Computed values

LiAg3Cl4 (space group P-43m), -3% biaxial strain in the (001) plane by PBE+D3 => theoretical bandgap energy 1.91 eV
trigonal InGaNAs (space group P3m1), biaxial ε_∥ = -0.5%, (11-20) plane by PBEsol => N(E) within ~0.2 eV of E_F 0.106 states/eV per atom, strain energy per atom 0.621 meV per atom, mean in-plane stress σ_∥ (positive = tensile) -0.826 GPa
cubic PbZrO₃ (space group Pm-3m) by PBE => incompressibility 157 GPa; vs experiment: PbZrO3 (orthorhombic (I), Pbam): bulk modulus 154 GPa (K0' fixed at 4, Birch-Murnaghan fit, X-ray diffraction)
rhombohedral ordered Mg₀.₄Zn₀.₆O (space group R3m), uniaxial strain ε = -2% along [0001] by SevenNet-0 (machine-learned potential) => strain energy per atom 2.567 meV per atom, uniaxial normal stress (compression negative) -3.288 GPa